| Formula | Symmetry | System | Theory | E_vac − E_CBM [eV] |
|---|---|---|---|---|
| (100) O6Sn5 surface | P21/c, no. 14 | outermost layer Sn, subsurface O, O, Sn and O, from the bulk band edges | r2SCAN+rVV10 | 3.25 |
| (101) FPSrZn surface | P4/nmm, no. 129 | outermost layer P, subsurface ZnF, from the bulk band edges | HSE06 | 3.14 |
| (10-11) skutterudite Co2Ge3S3 surface | - | outermost layer Ge2S2, subsurface GeS2, from the bulk band edges | r²SCAN | 4.24 |
| C5H10N7NaO2 | P-1 | (010) surface, ending in H (out of CH) over CN, H, half a plane of N, C, CH, H, N, H, C, C (out of CH) and H, from the bulk band edges | r2SCAN+rVV10 | 1.34 |
| (31-1) Cu2Se5Sr2Zr surface | C2/m, no. 12 | outermost layer Cu, subsurface SrSe, from the bulk band edges | HSE06 | 3.82 |
| (10-14) O6RhRuSr2 surface | R-3, no. 148 | outermost layer 2 O, subsurface Sr2RhRuO2, from the bulk band edges | HSE06 | 4.84 |
| (001) CuKSe3Zr surface | Cmcm, no. 63 | outermost layer half a layer of KCuSe, subsurface Se, from the bulk band edges | r²SCAN | 3.99 |
| (0001) Al4Cr2O9 surface | P-3c1, no. 165 | outermost layer Al, subsurface 3 O, from the bulk band edges | r2SCAN+U | 2.12 |
| (001) GeS3Sr surface | C2/m, no. 12 | outermost layer SrS3, subsurface 2 Ge, from the bulk band edges | r2SCAN+rVV10 | 2.99 |
| Ag2GeS3 | Cc | (010) surface, ending in S over GeS, from the bulk band edges | r²SCAN | 4.76 |
| Mg(NH3)(H5BN)2 | P21/c | (100) surface, ending in half a plane of H over half a plane of H, N, half a plane of H and B, from the bulk band edges | HSE06 | -0.64 |
| perovskite FeTiO3 | Pnma | (100) surface, ending in 2 O over O, from the bulk band edges | HSE06 | 3.61 |